[hybrid DFT (HSE06)] diamond cubic Si [Fd-3m], Sb on Si's site next to a vacancy of Si, charge -2, spin 1/2, about D3d symmetry, nucleus: Si with 4 Si at 2.36 to 2.39 Å, 2.39 Å from the atom with the most spin, mean of 6 alike (remark: probably depends on the cell's size; sensitive to the k-mesh; rough, as it's sensitive to the k-mesh; the isotropic part lacks core polarization): isotropic ²⁹Si hyperfine coupling a = -13.2 MHz, axial ²⁹Si hyperfine coupling b (A∥ = a + 2b) = -2.65 MHz